Simulation summary

* PtSeS/HfS2 vdW heterojunction: HSE06 with r2SCAN's spin-orbit shift calculated energy gap of HfS2 2.01 eV, calculated energy gap of PtSeS 2.11 eV
* P21/c Pt5Se4(001) on Fm-3m Cu(111): r2SCAN+rVV10 W_sep 1.95 J/m², shortest film–substrate distance 2.37 Å, contact potential difference 0.350 eV